Computed values

transition-state theory on ωB97M-V//r2SCAN+rVV10 run on OH-terminated α-cristobalite SiO2(101) (4.9 single silanols/nm²), etch step (*NH)(*O)2SiF + HCl(g) → (*O)2SiClF···*NH2 (HCl adding across the Si-N back bond; NH in place of one of the site's O neighbours), simulation cell with a 1.63 nm² cross-section parallel to the surface (remark: r2SCAN+rVV10 missed its lab check on barriers) finished: log10 of the reaction rate per free site (s⁻¹) from the gas at 1 Torr and 25 °C = -7.4, log10 of the reaction rate per free site (s⁻¹) from the gas at 1 Torr and 250 °C = -3.3, log10 of the reaction rate per free site (s⁻¹) from the gas at 1 Torr and 600 °C = -1.1, common logarithm of the elementary-step rate constant in s⁻¹ at 25 °C, referenced to the adsorbed state = -2.5, common logarithm of the elementary-step rate constant in s⁻¹ at 250 °C, referenced to the adsorbed state = 3.6, common logarithm of the elementary-step rate constant in s⁻¹ at 600 °C, referenced to the adsorbed state = 6.7
transition-state theory on HSE06-D3(BJ)//r2SCAN+rVV10 with a ωB97M-V cluster correction run on (0001) face of beta-Si3N4 carrying 6.0 NH2 and 6.0 NH groups per square nanometer, etch step (*N)2(*NH)SnF + HF(g) → (*N)2SnF2···*NH2 (HF adding across the Sn-N back bond (to *NH); Sn in place of the reacting Si atom), computational cell spanning 1.50 nm² in the surface plane (remark: r2SCAN+rVV10 missed its lab check on barriers; the saddle may be that of another motion) finished: log10 of the reaction rate per free site in s⁻¹ from the gas phase at 1 Torr and 250 °C = 1.3, log10 of the reaction rate per free site in s⁻¹ from the gas phase at 1 Torr and 600 °C = 1.6, decadic logarithm of the barrier-crossing rate constant in s⁻¹ from the adsorbed state at 25 °C = -1.5, decadic logarithm of the barrier-crossing rate constant in s⁻¹ from the adsorbed state at 250 °C = 4.4, decadic logarithm of the barrier-crossing rate constant in s⁻¹ from the adsorbed state at 600 °C = 7.5
transition-state theory on ωB97M-V//r2SCAN+rVV10 run on Si(100)-(2×1):F with one F on each dimer atom, etch step (*Ge)2(*GeF)SiF + HF(g) → (*Ge)2SiF2 + *GeHF (HF breaking the Si-Ge dimer bond; Ge in place of three of the site's Si neighbours), simulation cell with a 1.18 nm² cross-section parallel to the surface (remark: r2SCAN+rVV10 missed its lab check on barriers) finished: log10 of the reaction rate per free site (s⁻¹) from the gas at 1 Torr and 25 °C = -13.9, log10 of the reaction rate per free site (s⁻¹) from the gas at 1 Torr and 250 °C = -6.6, log10 of the reaction rate per free site (s⁻¹) from the gas at 1 Torr and 600 °C = -2.6, common logarithm of the elementary-step rate constant in s⁻¹ at 25 °C, referenced to the adsorbed state = -10.7, common logarithm of the elementary-step rate constant in s⁻¹ at 250 °C, referenced to the adsorbed state = -0.6, common logarithm of the elementary-step rate constant in s⁻¹ at 600 °C, referenced to the adsorbed state = 4.9
transition-state theory on r2SCAN+rVV10 run on otherwise H-covered 4H-SiC(000-1) with bilayer steps, reaction SiCl4(g) → SiCl3* + Cl* (dissociative adsorption) at two neighbouring atoms of a step's edge (bare Si and bare Si), 2.62 nm² cell (remark: this method missed its lab check on barriers; a spin crossing wasn't calculated; a structure isn't fully relaxed; its electronic state is in doubt) finished: log10 of the reaction rate per free site in s⁻¹ from the gas at 1 Torr and 1100 °C = 1.8, log10 of the reaction rate per free site in s⁻¹ from the gas at 1 Torr and 1350 °C = 2.0, log10 of the reaction rate per free site in s⁻¹ from the gas at 1 Torr and 1600 °C = 2.2
transition-state theory on HSE06-D3(BJ)//r2SCAN+rVV10 run on (100)-(2×1) Si0.5Ge0.5 with one F on each dimer atom, etch step F2(g) → F (on its neighbour Si and a further Si) + F (on its neighbour Si), with the surface's Si-Si parted (the first reaction of F2 near the Ge-Si dimer bond of (*Si)2(*SiF)GeF), site with one Ge atom initially bonded to one F (1.74 Å) and three Si (2.40, 2.41, 2.46 Å), 1.22 nm² surface cell (remark: r2SCAN+rVV10 missed its lab check on barriers; another bond may react more easily; one random arrangement of the alloy; the saddle may be that of another motion) finished: log10 of the reaction rate per free site (s⁻¹) from the gas at 1 Torr and 25 °C = 1.7, log10 of the reaction rate per free site (s⁻¹) from the gas at 1 Torr and 250 °C = 2.4, log10 of the reaction rate per free site (s⁻¹) from the gas at 1 Torr and 600 °C = 3.0
transition-state theory on r2SCAN+rVV10 run on clean Si(001)-2x1, one Sb in the nearest non-bonded like site of the top layer, reaction SiH2Cl2(g) → SiHCl2* + H* (dissociative adsorption) at the two atoms of one dimer (bare Si and bare Si), cell cross-section 2.36 nm² parallel to the surface (remark: this method missed its lab check on barriers) finished: log10 of the reaction rate per free site in s⁻¹ from the gas at 1 Torr and 400 °C = 2.4, log10 of the reaction rate per free site in s⁻¹ from the gas at 1 Torr and 600 °C = 2.2, log10 of the reaction rate per free site in s⁻¹ from the gas at 1 Torr and 800 °C = 2.1, log10 of the reaction rate per free site in s⁻¹ from the gas at 1 Torr and 1000 °C = 2.1, log k (base 10, s⁻¹) referenced to the adsorbed state, T = 400 °C = 10.7, log k (base 10, s⁻¹) referenced to the adsorbed state, T = 600 °C = 11.0
transition-state theory on RPBE//r2SCAN+rVV10 run on H-terminated Ge(100)-(2×1) (one H per dimer atom), etch step (*Ge)2(*GeH)GeH + H2O(g) → (*Ge)2GeH(OH) + *GeH2 (H2O breaking the Ge-Ge dimer bond), computational cell spanning 1.28 nm² in the surface plane (remark: r2SCAN+rVV10 missed its lab check on barriers) finished: log10 of the reaction rate per free site in s⁻¹ from the gas phase at 1 Torr and 25 °C = -20.1, log10 of the reaction rate per free site in s⁻¹ from the gas phase at 1 Torr and 250 °C = -10.1, log10 of the reaction rate per free site in s⁻¹ from the gas phase at 1 Torr and 600 °C = -4.6